[r2SCAN meta-GGA] Mo-Co compound MoCo₅ [#189] (remark: doubtful): lowest optical phonon at the zone centre (negative if imaginary) = 140.9 cm⁻¹
[PET-OMat-S (machine-learned potential)] W-Ir-Co compound W₂IrCo [#123]: lowest optical phonon at the zone centre (negative if imaginary) = 109.8 cm⁻¹
[r2SCAN meta-GGA] Ga₃NPSb [#156], at 2 GPa: lowest optical phonon at the zone centre (negative if imaginary) = 47.83 cm⁻¹
[GGA-PBEsol] Ti-Ni-Cu-Al compound TiNiCuAl [#216]: lowest optical phonon at the zone centre (negative if imaginary) = 132.4 cm⁻¹, electron-phonon coupling constant λ = 0.304, electrons' mean free path at 300 K = 5.057 nm
[r2SCAN meta-GGA] CdAl₄As₄S [#160], biaxially strained by +1.5% in the (0001) plane: lowest optical phonon at the zone centre (negative if imaginary) = 42.46 cm⁻¹, mean lattice thermal conductivity at 300 K = 19.39 W/(m K), lattice thermal conductivity across the c axis at 300 K = 25.28 W/(m K), mean lattice thermal conductivity at 300 K with a single isotope of each element = 19.63 W/(m K)
[r2SCAN+D3(BJ)-ATM] rubidium hydrogen sulfide (RbHS) [#11], biaxially strained by +1.5% in the (010) plane: lowest optical phonon at the zone centre (negative if imaginary) = 35.61 cm⁻¹, mean electronic relative permittivity = 2.660, long-wavelength refractive index (mean over directions) = 1.631
[SevenNet-l3i5 (machine-learned potential)] zinc vanadium germanide (ZnVGe) [#129]: lowest optical phonon at the zone centre (negative if imaginary) = 78.18 cm⁻¹
[r2SCAN meta-GGA] Cu₂HgTiSSe₃ [#8], shear strain of +3% between the [001] and [010] directions: lowest optical phonon at the zone centre (negative if imaginary) = 34.45 cm⁻¹
[GGA-PBEsol] L12 TiPd₃, uniaxial ε_[111] = +3%, ε⊥ = 0: lowest optical phonon at the zone centre (negative if imaginary) = 116.8 cm⁻¹
[r2SCAN meta-GGA] GaSnIO₆ [#149]: lowest optical phonon at the zone centre (negative if imaginary) = 51.93 cm⁻¹, mean electronic relative permittivity = 5.031, long-wavelength refractive index (mean over directions) = 2.243
[GGA-PBEsol] platinum gallium phosphide (Pt₅GaP) [#123]: lowest optical phonon at the zone centre (negative if imaginary) = 61.43 cm⁻¹
[SevenNet-0 (machine-learned potential)] barium vanadium nickel phosphide (BaVNiP₂) [#119], biaxially strained by -0.8% in the (110) plane: lowest optical phonon at the zone centre (negative if imaginary) = 82.49 cm⁻¹